Simulation summary

With GGA-PBEsol, we obtain for cubic Cr3Ga [Fm-3m, No. 225] a calculated density of 7.611 g/cc, an average nearest-neighbour interatomic distance of 2.519 Å, a unit cell dimension a of 5.819 Å and a Cr-site bond length averaged over the 8 nearest neighbours of 2.519 Å.

Calculations on orthorhombic TiPt2 [Cmcm, No. 63] with GGA-PBEsol yield a calculated density of 16.03 g/cc, an average nearest-neighbour interatomic distance of 2.644 Å, a unit cell dimension a of 8.375 Å, a lattice constant b of 4.764 Å, a unit cell dimension c of 4.548 Å and a Pt-site bond length averaged over the 12 nearest neighbours of 2.778 Å.

Calculations on tetragonal CaCu5Si [P4/mmm, No. 123] with r²SCAN yield a calculated density of 6.164 g/cc, an average nearest-neighbour interatomic distance of 2.483 Å, a unit cell dimension a of 4.234 Å, a unit cell dimension c of 5.800 Å and an average distance from the Cu site to the atoms in its nearest-neighbour shell of 2.639 Å.

With HSE, we obtain for rhombohedral LaGaCO [R-3m, No. 166] a calculated density of 6.311 g/cc, an average nearest-neighbour interatomic distance of 2.140 Å, a unit cell dimension a of 3.676 Å, a unit cell dimension c of 31.91 Å and a La-site bond length averaged over the 6 nearest neighbours of 2.542 Å.